Simulation summary

With DFT (r2SCAN), we obtain for MnFeAu2 (I4/mmm) a volume of 15.8 Å³/atom.
Calculations on KBa7Sr7Gd(O2)16 (P1) with DFT (r2SCAN) yield a volume of 15.5 Å³/atom.
Calculations on HfV2N3 (C2/m) with DFT (r2SCAN) yield a net magnetic moment of 0.01 μB/atom.
With HSEsol, we obtain for GdCuGe24Si32P5H (P1) a theoretical band gap of 0.53 eV.
Calculations on Ta3CN2 (P-62m) with DFT (r2SCAN) yield a volume of 11.0 Å³/atom.
With vdW-DF3-opt2, we obtain for Li2(NH3)Te (C2/m) a theoretical least direct gap of 2.07 eV.
Calculations on the (001) surface of LaOs2B2 (I4/mmm) with r2SCAN+rVV10 yield a work function of 1.66 eV.
With DFT (r2SCAN), we obtain for KPa2ScP4 (R-3m) a density of 5.61 g/cm³, an energy above competing phases of 166 meV/atom and a cohesive energy of 5.06 eV/atom.
With hybrid DFT (HSE06), we obtain for Li2HgSiO4 (Pnma) a theoretical band gap of 2.84 eV.
Calculations on Mn4FeGe3 (P-31m) with DFT (r2SCAN) yield a formation energy of -0.18 eV/atom.
With DFT (r2SCAN), we obtain for 1:2 ordered perovskite Ba3ZnTa2O9 a hole self-trapping energy of 0.55 eV and a depth of the self-trapped hole's level of 1.84 eV.
Calculations on Zn2GaPN4 (I-4) with hybrid DFT (HSE06) yield a volume of 10.6 Å³/atom.
With hybrid DFT (HSE06), we obtain for SrCa(O2)2 (C2) a theoretical least direct gap of 5.63 eV and a theoretical band gap with spin-orbit coupling of 5.10 eV.
With DFT (r2SCAN), we obtain for ScZrP2 (I41/amd) a formation energy of -1.63 eV/atom.
With DFT (r2SCAN), we obtain for ZrNb3C4 (R-3m) a volume of 11.7 Å³/atom.
With DFT (r2SCAN), we obtain for TlSc5O8 (C2/m) a shear modulus of 52 GPa and a Young's modulus of 134 GPa.